DFT results

P-3m1 CaZn2As2(0001) on Cmcm DyCl3(001) by r²SCAN+rVV10 => work of separation 0.235 J/m², shortest distance across 2.74 Å, interface dipole 0.397 eV
spinel Mg2GeO4(110) on top of tetragonal SrS2(112) by r²SCAN+rVV10 => work of separation 1.62 J/m², shortest distance across 2.45 Å, interface dipole 0.533 eV
zinc-blende ZnTe(110) on top of cation-ordered rock-salt Li3NbO4(110) by r²SCAN+rVV10 => work of separation 0.434 J/m², shortest distance across 2.04 Å, interface dipole 1.08 eV
F-43m BeTe(110) on Fm-3m NaCl(110), fit 4 by r²SCAN+rVV10 => work of separation 0.285 J/m², shortest distance across 2.00 Å, interface dipole 2.07 eV
hexagonal Mg(0001) on top of hexagonal NbSe2(0001) by r²SCAN+rVV10 => work of separation 1.26 J/m², shortest distance across 2.57 Å, contact potential -1.91 eV
cubic Co2MnSi(111) on top of cubic RhSi(111) by r²SCAN+rVV10 => work of separation 5.34 J/m², shortest distance across 2.34 Å, contact potential -0.875 eV
cubic ZnGa2O4(100) on top of tetragonal ZrO2(001) by r²SCAN+rVV10 => work of separation 2.39 J/m², shortest distance across 1.90 Å, interface dipole 0.797 eV
tetragonal TiAlN2(110) [rock salt (100)] on top of orthorhombic YF3(010) by r²SCAN+rVV10 (remark: this method failed a lab check: work of separation) => work of separation 0.658 J/m²